Computed values

## HfTiNb2C2N2 (P3m1), 2 + 2 superlattice
LDA results
average volume per atom: 11 Å^3/atom

## ordered Zr0.5Hf0.5Ge (Pmmm)
PET-MAD-S 1.6 (machine-learned potential) results
average volume per atom: 19 Å^3/atom

## zirconium scandium ruthenium carbide ZrScRu6C2 (P4/mmm), 1/1 superlattice
GGA-PBE results
average volume per atom: 14 Å^3/atom

## TiMoSe2S2 (P3m1), 4/4 superlattice
GFN1-xTB (tight binding) results
remark: doubtful: it relaxed to a cell whose proportions differ from the given one's by over 8%
average volume per atom: 19 Å^3/atom

## WRuIr2 (Pmm2)
PET-MAD-S 1.6 (machine-learned potential) results
average volume per atom: 14 Å^3/atom

## Fe2Co2PdPtNi2 (R3m), 1/1 superlattice
EAM (force field) results
average volume per atom: 12 Å^3/atom

## ordered WSi0.5Ge0.5 (Pmm2)
PW91 results
average volume per atom: 16 Å^3/atom

## CsSnClBr2 (P4/mmm)
GGA-PBE results
average volume per atom: 39 Å^3/atom